Calculated properties

At the PET-MAD-S 1.6 (machine-learned potential) level, Zn2Sc3AlO8 (R-3m) (+2% biaxial strain in the (0001) plane, other dimensions held) shows a ΔE vs. the undeformed cell of 10.93 meV per atom and a mean in-plane stress σ∥ (positive = tensile) of 7.439 GPa.
According to PET-OMAD-S+D3(BJ) (machine-learned potential), Cu3BiS3 (P212121, No. 19) (-3.6% equibiaxial strain in (100), other strain components zero) has a ΔE vs. the undeformed cell of 20.30 meV per atom and a mean in-plane stress σ∥ (positive = tensile) of -5.689 GPa.
According to GFN1-xTB (tight binding), WMo3S8 (Cm, No. 8) (+2% uniaxial deformation along [010]) (remark: doubtful: it relaxed to a cell whose proportions differ from the given one's by over 8%) has a ΔE vs. the undeformed cell of 3.178 meV per atom and a σ (uniaxial, tension positive) of 2.849 GPa.
At the PET-OMat-S (machine-learned potential) level, a freestanding sheet of ZrMoS4 (in-plane strain: +2.4%, biaxial) shows a ΔE vs. the undeformed cell of 14.49 meV per atom and an average in-plane stress (tensile positive) of 2.716 N/m.